Crystal; System; Functional; Remark; Result
bcc W(110) roughened by a two-layer-high mound of about one monolayer of its own atoms; surface unit cell of area 114 Å²; r2SCAN + Boltzmann transport; this method missed its lab check; "degree of diffuse electron scattering, 1 - p (0 when purely specular) 0.672; ⟨Δρ·d⟩ per surface, average over current directions, thick film 9.76 μΩ cm nm; Δρ·d per surface, thick-film limit, I ∥ [001] 12.38 μΩ cm nm; Δρ·d per surface, thick-film limit, I ∥ [1-10] 7.16 μΩ cm nm"
adsorbate-free Ru (0001) facet; "surface Ru atom (bonded to H and 9 Ru; level with the adsorbate-free surface's top heavy atom; one of 2 alike) beside reacted SiH(NMe2)3 (split into C6H18N3Si (on Ru) and H (on Ru)), surface coverage 0.99 nm⁻²"; r2SCAN+rVV10; other products may be lower; "bond distance R(Ru–H) 1.98 Å; shortest Ru-Ru bond distance 2.55 Å; longest Ru–Ru bond length 2.76 Å"
reactant complex of the gas-phase reaction Mo(cyclo[CH2CHCHCHCHCHCH])(CO)2 + Si(OH)(NH2)3 → MoH(cyclo[CH2CHCHCHCHCHCH])(OSi(NH2)3)(CO)2; "singlet; second reactant: a molecular model of a silanol on nitride; surface modeled: silicon nitride"; PW6B95-D3(BJ)//ωB97X-D3(BJ); not checked against measurements; H_rel (298 K, separated reactants as zero) -116.1 kJ/mol
a 3-atom Mo cluster on Si(100)-(2×1), with one H on each dimer atom; lowest form found, including any reaction with the surface; DFT-PBEsol; "the same calculation in r2SCAN+rVV10 missed its lab check; an atom lies within the surface; includes the cost of raising sunken adatoms to the surface; it reacts with the surface, and a lower structure may well be missing"; binding energy per atom relative to isolated adatoms (positive = bound) 1.12 eV
gaseous GeH(GeH3); name: (germyl)hydridogermanium; B2GP-PLYP-D3(BJ)//ωB97X-D3(BJ); -; first vertical ionization energy 8.69 eV
bare CoSi2(111), ending in a Si-Co-Si trilayer; "surface Co atom (bonded to 7 Si, and to Mg of the adsorbate; 0.6 Å below the adsorbate-free surface's top heavy atom) beside intact adsorbed MgCp2, coverage 0.91 per nm²"; r2SCAN ΔSCF on r2SCAN+rVV10 geometries; "its lab check passed, but had no case like this; partly dissociated, with a bond stretched by over 18%; its calibration, in a metal, may not carry over"; Co 2p3/2 XPS peak position on a Fermi-referenced binding-energy scale calibrated with one measured line 778.53 eV
copper impurity at the CSL Σ3 (112)[1-10] symmetric tilt boundary in face-centred cubic rhodium; A = 0.71 nm² per solute; DFT-r2SCAN; only its sign was checked against measurements; "ΔW_sep per solute atom (Rice-Wang), as-cleaved solute site, negative for embrittlement -0.21 eV; ΔW_sep (solute at its as-cleaved surface site) -0.05 J/m^2"
(0001) surface of β-Si3N4 with NH2 and NH coverages of 6.0 and 6.0 nm⁻²; adsorbed product of the step N-SiCl3* + H → N-SiCl2* + HCl (earlier: SiCl4 binds at N-H and loses Cl as HCl), surface coverage 0.67 nm⁻²; r2SCAN on r2SCAN+rVV10 geometries; the product may have lower forms; change in the vacuum energy level from the adsorbate-free to the adsorbate-covered surface 0.67 eV